First-principles data

Al<sub>3</sub>ZnZr<sub>2</sub> (R-3m) by GAM → near-Fermi-level density of states (DOS, window half-width ≈ 0.2 eV) 0.465 states/eV per atom
HfTiAsP (P-6m2) by rSCAN → near-Fermi-level density of states (DOS, window half-width ≈ 0.2 eV) 0.305 states/eV per atom
RuTi<sub>5</sub> (Cmmm), ε_[100] = +1%, uniaxial by rev-vdW-DF2 → near-Fermi-level density of states (DOS, window half-width ≈ 0.2 eV) 1.280 states/eV per atom
Cd<sub>3</sub>HgS<sub>2</sub>Se<sub>2</sub> (R3m) by r2SCAN+rVV10 → near-Fermi-level density of states (DOS, window half-width ≈ 0.2 eV) 0.216 states/eV per atom
Heusler ZrPd2Al (Fm-3m), +3% biaxial strain in the (001) plane, other dimensions held by v2-sregTM → near-Fermi-level density of states (DOS, window half-width ≈ 0.2 eV) 0.712 states/eV per atom, average Fermi velocity 3.786 10⁵ m/s
Ag<sub>3</sub>Sc<sub>2</sub> (I4/mmm), at 2.5 GPa by HSE06 → near-Fermi-level density of states (DOS, window half-width ≈ 0.2 eV) 0.469 states/eV per atom
Ag<sub>2</sub>PbSe<sub>4</sub>Zn (I-42m), at 3 GPa by PBEsol+D3(BJ) → near-Fermi-level density of states (DOS, window half-width ≈ 0.2 eV) 0.264 states/eV per atom
Mo<sub>2</sub>SbSn<sub>3</sub> (Fmm2) by HSE06 → near-Fermi-level density of states (DOS, window half-width ≈ 0.2 eV) 0.321 states/eV per atom